| Crystal | Space group | System | Method | Remark | Result |
|---|---|---|---|---|---|
| interface model of monoclinic HfO₂(001) on a-SiO₂ | - | Hf atom (bonded to 8 O at 2.02 to 2.52 Å; 2.3 Å from the defect's centre; 1.1 Å into the monoclinic HfO2 from the interface) at an O vacancy (charge +2; 1.8 Å into the monoclinic HfO2 from the interface) in a stack | r²SCAN ΔSCF on HSE06 geometries | atoms' shifts narrowly missed their lab check; one small model of the interface; atoms move off their sites; the frozen core made Hf's shifts 21% too large in test molecules | EB(Hf 4f, with defect) − EB(Hf 4f, same atom without defect) 1.28 eV |
| monoclinic HfO₂ | - | copper interstitial, charge +3, atom: Hf with 7 O at 2.03 to 2.21 Å and 1 Cu at 2.58 Å, 2.6 Å from the defect | HSE06 ΔSCF on r²SCAN geometries | such values missed their lab check, which had only other elements; the frozen core may make Hf's shifts 10 to 20% too large | Hf 4f core-level shift relative to the perfect crystal 0.76 eV |
| HfZrO4 | Pc | N on O's site next to Si on Hf's site, polar orthorhombic phase, Hf and Zr in alternate (001) planes, charge -1, on the O site with 2 Hf at 2.12 to 2.24 Å and 2 Zr at 2.15 to 2.26 Å, atom: Hf with 6 O at 2.03 to 2.29 Å and 1 N at 2.23 Å, 2.2 Å from the defect | r²SCAN ΔSCF | such values missed their lab check, which had only other elements; the frozen core may make Hf's shifts 10 to 20% too large | Hf 4f core-level shift relative to the perfect crystal -0.47 eV; initial-state contribution to the Hf 4f core-level shift relative to the perfect crystal -0.45 eV; screening contribution to the Hf 4f binding-energy shift with respect to the pristine crystal -0.02 eV |
| m-phase HfO₂(010) film between TiN(001) contacts with 7.5 added oxygen atoms per square nanometer | - | Hf atom (bonded to 7 O at 2.04 to 2.38 Å; 2.1 Å from the defect's centre; 3.2 Å into the monoclinic HfO2(010) from the electrode's outer plane) at an O vacancy (2.1 Å into the monoclinic HfO2(010) from the electrode's outer plane) in a stack | PBEsol ΔSCF on r²SCAN geometries | atoms' shifts narrowly missed their lab check; one small model of the interface; includes a wider rearrangement of the stack; the shift's zero is unsure by a few tenths of an eV; the frozen core made Hf's shifts 21% too large in test molecules | Hf 4f binding energy minus its mean over atoms 3 to 5.5 Å from the metal in monoclinic HfO₂(010) without the defect 0.37 eV; initial-state part of the Hf 4f XPS chemical shift, measured from the mean line position 3–5.5 Å away from the metal in (010)-oriented monoclinic HfO₂ with the defect absent 0.46 eV; final-state contribution to the Hf 4f core-level shift relative to the average line 3 to 5.5 Å from the metal in defect-free monoclinic HfO₂(010) -0.09 eV |
| amorphous HfO₂ film on amorphous Al₂O₃ | - | Hf atom (bonded to 5 O at 2.02 to 2.34 Å and 1 Hf at 3.43 Å; 1.9 Å from the defect's centre; 2.2 Å into the amorphous HfO2 from the interface) at an O vacancy (charge 0; 3.1 Å into the amorphous HfO2 from the interface) in a stack | HSE06 ΔSCF | atoms' shifts narrowly missed their lab check; one small model of the interface; the frozen core made Hf's shifts 21% too large in test molecules | EB(Hf 4f, with defect) − EB(Hf 4f, same atom without defect) -0.03 eV |
| orthorhombic Hf0.5Zr0.5O2(100) on amorphous SiO2 | - | Hf atom (bonded to 7 O at 2.06 to 2.46 Å; 2.0 Å from the defect's centre; 1.4 Å into the orthorhombic Hf0.5Zr0.5O2 from the interface) at an O vacancy (charge +2; 0.3 Å into the orthorhombic Hf0.5Zr0.5O2 from the interface) in a stack | PBEsol ΔSCF on HSE06 geometries | atoms' shifts narrowly missed their lab check; one small model of the interface; the alloy is an ordered stand-in; includes a wider rearrangement of the stack; atoms move off their sites; the defect has rebonded away from its first site; the frozen core made Hf's shifts 21% too large in test molecules | EB(Hf 4f, with defect) − EB(Hf 4f, same atom without defect) 0.61 eV; contribution of initial-state effects to the hafnium 4f XPS shift compared with the same atom without the defect 0.62 eV; final-state (screening) contribution to the Hf 4f binding energy shift relative to the same atom in the defect-free structure -0.01 eV |
| amorphous HfO2 on amorphous In2O3 | - | Hf atom (bonded to 6 O at 2.04 to 2.33 Å; 1.9 Å from the defect's centre; 0.4 Å into the amorphous HfO2 from the interface) at an O vacancy with added 2 H (charge +4; 0.3 Å into the amorphous In2O3 from the interface) in a stack | HSE06 ΔSCF | atoms' shifts narrowly missed their lab check; one small model of the interface; includes a wider rearrangement of the stack; atoms move off their sites; the passivant doesn't stay bonded at the defect; the frozen core made Hf's shifts 21% too large in test molecules | EB(Hf 4f, with defect) − EB(Hf 4f, same atom without defect) 0.53 eV |
| amorphous HfO₂ film on a monolayer of WSe₂ | - | Hf atom (bonded to 8 O at 2.06 to 2.31 Å; 5.6 Å into the amorphous HfO2 from the interface) in a stack | r²SCAN ΔSCF on HSE06+D3(BJ) geometries | atoms' shifts narrowly missed their lab check; one small model of the interface; the frozen core made Hf's shifts 21% too large in test molecules | Hf 4f BE shift (reference: mean peak position inside the amorphous HfO₂ film) 0.42 eV |
| amorphous HfO₂ film on a monolayer of MoS₂ | - | Hf atom (bonded to 8 O at 2.06 to 2.30 Å; 5.6 Å into the amorphous HfO2 from the interface) in a stack | HSE06 ΔSCF on HSE06+D3(BJ) geometries | atoms' shifts narrowly missed their lab check; one small model of the interface; the frozen core made Hf's shifts 21% too large in test molecules | Hf 4f BE shift (reference: mean peak position inside the amorphous HfO₂ film) 0.03 eV |